Computed values

formula	symmetry	functional	formation energy [eV per atom]	expt.
rock-salt zinc oxide	No. 225	r2SCAN	-1.53	ZnO (zincite, P63mc): formation enthalpy -348.28 kJ/mol (298 K)